compound & symmetry & system & functional & remark & result \\
\hline
Rb$_{4}$KH$_{5}$ & R$\bar{3}$m & - & r²SCAN & doubtful & m$_{e}$* 0.50 mₑ \\
VNi2Ga & P4/mmm & - & vdW-DF-C09 & - & near-Fermi-level density of states (DOS, window half-width ≈ 0.2 eV) 0.941 states/eV per atom; mean Fermi velocity ⟨v$_{F}$⟩ 3.185 10⁵ m/s \\
Sr$_{2}$Ru$_{4}$Ge$_{2}$AsP & Amm2 & -2% (100) biaxial strain & rev-vdW-DF2 & - & near-Fermi-level density of states (DOS, window half-width ≈ 0.2 eV) 0.447 states/eV per atom \\
Li$_{12}$SbAs$_{3}$ & Pm$\bar{3}$m & - & LDA & doubtful: it includes the strain energy of another functional's geometry & formation energy -0.75 eV atom⁻¹ \\